{"formula": "wurtzite beryllium monoxide", "case": "beryllium-site magnesium (MgBe), zero net charge", "xc": "DFT (PBEsol)", "d(Mg–O) for the 3 closest O atoms [angstrom]": 1.85, "stretching force constant between magnesium and each of its 3 nearest oxygen atoms [eV/Å²]": 13.3, "distance between Mg and its 4th closest O neighbour [angstrom]": 1.88, "Mg–O stretching force constant for the 4th nearest O atom [eV/Å²]": 11.2}
{"formula": "monoclinic zirconium oxide", "case": "zirconium-site magnesium (MgZr), in the q = -2 charge state", "xc": "DFT (PBEsol)", "distance between Mg and its 7th closest O neighbour [angstrom]": 2.46, "Mg–O stretching force constant for the 7th nearest O atom [eV/Å²]": -1.5}